Calculated properties

Within PET-OMat-S (machine-learned potential), Al3AsP2 (space group Cmc2_1, no. 36) is found to have a K0 of 77 GPa.